First-principles data

Within r2SCAN+rVV10, Ti2SnS3Se3 in P3m1 (-1.5% uniaxial strain along [1-100], other dimensions held) is found to have a nearest-neighbor distance averaged over all atoms of 2.514 Å, a shortest Se nearest-neighbour distance of 2.542 Å and a longest center-to-vertex distance in the Se coordination polyhedron of 2.582 Å.
Within r2SCAN+rVV10, CrBi$_3$Se$_6$S$_2$ in C2/m (at the lattice parameters of CrSb$_3$Se$_6$S$_2$) is found to have a nearest-neighbor distance averaged over all atoms of 2.593 Å and a mean bond length between the Bi site and its 6 nearest neighbours of 2.780 Å.
Al$_2$Ga$_2$N$_3$As in P3m1 (uniaxial [0001] strain of -3.6%, laterally clamped) was studied in r2SCAN, where its nearest-neighbor distance averaged over all atoms equals 1.943 Å, its shortest As nearest-neighbour distance equals 2.262 Å and its longest center-to-vertex distance in the As coordination polyhedron equals 2.375 Å.
MnRh$_2$In$_4$ in P4/mmm was studied in r2SCAN, where its nearest-neighbor distance averaged over all atoms equals 2.754 Å, its lattice constant a equals 4.527 Å, its lattice constant c equals 6.413 Å and its mean bond length between the In site and its 12 nearest neighbours equals 2.997 Å.
VNi$_3$AlGa in Pmm2 (at the lattice parameters of TaNi$_3$AlGa) was studied in PBEsol, where its nearest-neighbor distance averaged over all atoms equals 2.523 Å and its mean bond length between the V site and its 12 nearest neighbours equals 2.651 Å.
Li$_2$LaNi in Cmcm (at the lattice parameters of Mg$_2$LaNi) was studied in r2SCAN, where its nearest-neighbor distance averaged over all atoms equals 2.749 Å and its mean bond length between the Li site and its 12 nearest neighbours equals 3.153 Å.
Within HSE06+D3, S (sulphur) in C2/c (+1.5% biaxial strain in (100), no Poisson relaxation) is found to have a nearest-neighbor distance averaged over all atoms of 2.028 Å, a shortest S nearest-neighbour distance of 2.021 Å and a longest center-to-vertex distance in the S coordination polyhedron of 2.055 Å.
Within HSE06, anatase (titania) (uniaxial [100] strain of -1.5%, laterally clamped) is found to have a nearest-neighbor distance averaged over all atoms of 1.911 Å, a shortest O nearest-neighbour distance of 1.903 Å and a longest center-to-vertex distance in the O coordination polyhedron of 1.994 Å.
Within r2SCAN, delafossite PdCoO$_2$ in R-3m (uniaxial [0001] strain of +2%, laterally clamped) is found to have a nearest-neighbor distance averaged over all atoms of 1.937 Å, a shortest Pd nearest-neighbour distance of 2.037 Å and a longest center-to-vertex distance in the Pd coordination polyhedron of 2.037 Å.
Within r2SCAN, ScCo$_2$Ga$_4$ in R-3m (at the lattice parameters of ScIr$_2$Ga$_4$) is found to have a nearest-neighbor distance averaged over all atoms of 2.532 Å and a mean bond length between the Co site and its 11 nearest neighbours of 2.748 Å.
Within r2SCAN, Na$_2$SnTe$_3$ in Cmc2$_1$ (at the lattice parameters of Ag$_2$SnTe$_3$) is found to have a nearest-neighbor distance averaged over all atoms of 2.817 Å and a mean bond length between the Na site and its 4 nearest neighbours of 3.062 Å.
wurtzite GaP in P63mc (+3% shear strain between [1-100] and [0001]) was studied in HSE06, where its nearest-neighbor distance averaged over all atoms equals 2.354 Å, its shortest Ga nearest-neighbour distance equals 2.353 Å and its longest center-to-vertex distance in the Ga coordination polyhedron equals 2.372 Å.
Mn$_2$RuGa in P4/mmm (at the lattice parameters of Mn$_2$FeGa) was studied in PBEsol, where its nearest-neighbor distance averaged over all atoms equals 2.486 Å and its mean bond length between the Ru site and its 12 nearest neighbours equals 2.556 Å.
Within HSE06, Cs$_2$KSnOF$_5$ in I4mm (uniaxial [110] strain of -2.4%, laterally clamped) is found to have a nearest-neighbor distance averaged over all atoms of 2.289 Å, a shortest Sn nearest-neighbour distance of 1.896 Å and a longest center-to-vertex distance in the Sn coordination polyhedron of 2.049 Å.
Cd2SnGeAs4 in I-42m (+3% shear strain between [110] and [001]) was studied in r2SCAN, where its nearest-neighbor distance averaged over all atoms equals 2.527 Å, its shortest As nearest-neighbour distance equals 2.455 Å and its longest center-to-vertex distance in the As coordination polyhedron equals 2.677 Å.
Within PBEsol, SnCu$_2$SbBi$_2$ in Cm (at the lattice parameters of SnAu$_2$SbBi$_2$) is found to have a nearest-neighbor distance averaged over all atoms of 2.808 Å and a first-shell ⟨d⟩ at the Cu site of 2.933 Å.